Cs$_4$Rb$_3$AgF$_8$ (C2/m) by r2SCAN meta-GGA -> mean Bader basin volume V$_{Bader}$ of Cs 34.2 Å^3, mean Bader basin volume V$_{Bader}$ of Rb 25.8 Å^3, mean Bader basin volume V$_{Bader}$ of Ag 23.7 Å^3, mean Bader basin volume V$_{Bader}$ of F 17.3 Å^3
Sr2Pd3O8 (C2/m) by r2SCAN meta-GGA -> shear modulus μ 41.1 GPa, modulus of elasticity in tension 111 GPa, Poisson ratio (ν) 0.35, theoretical density 5.76 g/cm^3, bulk modulus (K) 120 GPa, universal anisotropy index (5G_V/G$_R$ + K$_V$/K$_R$ − 6) 0.66
CrFe$_2$Pt$_9$ (P4/mmm) by r2SCAN meta-GGA -> electric field gradient V$_{zz}$ at Cr -1.23 ×10²¹ V/m², quadrupole asymmetry parameter for chromium 0.00, magnitude of the Cr quadrupole coupling constant 4.45 MHz, highest Cr NQR frequency 2.23 MHz, electric field gradient V$_{zz}$ at Fe -0.82 ×10²¹ V/m², quadrupole asymmetry parameter for iron 0.00
MgZrCu3 (Cmcm) by r2SCAN meta-GGA -> Zr 4d PDOS at E$_F$ (states/eV/Zr atom) 1.22, Cu 3d PDOS at E$_F$ (states/eV/Cu atom) 0.092
Y$_4$Mg$_3$Co (P4/mmm) by r2SCAN meta-GGA -> per-atom electron population of the occupied Y(4d) states 2.4, centre of gravity of the occupied Y 4d states with respect to the Fermi energy -1.25 eV, per-atom electron population of the occupied Co(3d) states 7.8, centre of gravity of the occupied Co 3d states with respect to the Fermi energy -1.92 eV
Mg$_2$TcN$_3$ (P-1) by r2SCAN meta-GGA -> average electron effective mass 2.50 m0
CdGeBi2 (I-42d) by r2SCAN+rVV10 -> Ge–Bi nearest-neighbor distance 2.75 angstrom, Cd–Bi nearest-neighbor distance 2.88 angstrom
Rb3NaMn2Br8 (P-3m1) by r2SCAN+U+rVV10 -> average electron effective mass 0.48 m0
YMg$_3$Zn$_8$ (R3m) by r2SCAN meta-GGA -> ΔH$_f$ -0.22 eV per atom
Sc$_4$NiRh$_2$Ag (R-3m) by r2SCAN meta-GGA -> volume-specific absorption cross-section σ$_{abs}$/V of a small sphere in H₂O (400–700 nm) 22 μm²/μm³, volume-specific absorption cross-section σ$_{abs}$/V of a small sphere in H₂O (700–1350 nm) 7.8 μm²/μm³
C2/c clinoferrosilite (FeSiO$_3$) by r2SCAN+U -> elastic modulus c$_{44}$ 67.5 GPa, elastic modulus c$_{55}$ 23.0 GPa, elastic modulus c$_{66}$ 37.1 GPa, elastic modulus c$_{15}$ 28.1 GPa, elastic modulus c$_{25}$ 30.2 GPa, elastic modulus c$_{35}$ 51.2 GPa
La6P2Te3Se (C2/m) by r2SCAN+rVV10 -> V/N 30.6 Å³/atom
Ti$_3$RhGa$_2$ (P4/mmm) by r2SCAN meta-GGA -> per-atom electron population of the occupied Ti(3d) states 2.9, centre of gravity of the occupied Ti 3d states with respect to the Fermi energy -1.72 eV, per-atom electron population of the occupied Rh(4d) states 8.2, centre of gravity of the occupied Rh 4d states with respect to the Fermi energy -3.18 eV, per-atom electron population of the occupied Ga(4s) states 1.1, centre of gravity of the occupied Ga 4s states with respect to the Fermi energy -6.88 eV
Bi$_4$Sb$_2$S$_9$ (C2/c) by r2SCAN+rVV10 -> elastic modulus c$_{44}$ 14.7 GPa, elastic modulus c$_{55}$ 16.6 GPa, elastic modulus c$_{66}$ 9.2 GPa, elastic modulus c$_{15}$ 8.7 GPa, elastic modulus c$_{25}$ -6.2 GPa, elastic modulus c$_{35}$ 3.7 GPa
CsAgPaTe3 (P21/m) by r2SCAN+rVV10 -> convex hull distance ΔE$_{hull}$ 3 meV atom⁻¹, cohesive energy E$_c$ 4.04 eV per atom, theoretical density 6.25 g/cm^3, formation energy with SOC -0.983 eV per atom
Ra$_3$ZnGe$_2$O$_8$ (P-3m1) by r2SCAN shifted to the HSE06 gap -> RI at 589 nm (polarization ⊥ c) 1.89, refractive index at 589 nm for light polarized along c 1.93
ScPtZnIn (F-43m) by r2SCAN meta-GGA -> optical dielectric constant (real part, 633 nm) -4.4, imaginary part of the dielectric function at 633 nm 14
Tl$_2$ZrW$_3$O$_{12}$ (C2) by r2SCAN meta-GGA -> electric field gradient V$_{zz}$ at Tl 12.2 ×10²¹ V/m², quadrupole asymmetry parameter for thallium 0.92, electric field gradient V$_{zz}$ at Zr -2.79 ×10²¹ V/m², quadrupole asymmetry parameter for zirconium 0.64, magnitude of the Zr quadrupole coupling constant 11.9 MHz, highest Zr NQR frequency 3.33 MHz
CuMnFeS$_4$ (P4$_1$22) by r2SCAN meta-GGA -> ΔH$_f$ -0.61 eV per atom
La$_2$Ir$_3$ZnAs$_4$ (P-4m2) by r2SCAN meta-GGA -> volume-specific absorption cross-section σ$_{abs}$/V of a small sphere in H₂O (400–700 nm) 14 μm²/μm³, volume-specific absorption cross-section σ$_{abs}$/V of a small sphere in H₂O (700–1350 nm) 8.0 μm²/μm³
Nb2WRh (P4/mmm) by r2SCAN meta-GGA -> Nb–W nearest-neighbor distance 2.76 angstrom, Nb–Rh nearest-neighbor distance 2.79 angstrom
Li2CeSe2S (Cmmm, no. 65) by r2SCAN meta-GGA -> Li–S nearest-neighbor distance 2.66 angstrom, Li–Se nearest-neighbor distance 2.70 angstrom, Ce–S nearest-neighbor distance 2.75 angstrom
Y$_2$Mg$_3$Cu (R-3m) by r2SCAN meta-GGA -> unscreened free-carrier plasma energy ħω_p 3.52 eV, first (lowest) plasmon energy 11.60 eV, plasmonic figure of merit −ε′/ε″ at 633 nm 0.93, fraction of incident sunlight absorbed by an opaque specimen 33 %, visible light transmittance of a 10 nm film 43 %, hyperbolic spectral bandwidth Δ(ħω) 0.00 eV
NbRuRhPt (Pmmm) by r2SCAN meta-GGA -> free-carrier plasma frequency 5.51 eV, Fermi velocity v$_F$ (rms) 6.17 ×10⁵ m/s, λ × ρ$_0$ 10.5 ×10⁻¹⁶ Ω m², ħω_p,min 5.09 eV, plasma frequency along the direction where it is highest 6.11 eV, resistivity scaling figure of merit ρλ for the best axis 8.60 ×10⁻¹⁶ Ω m²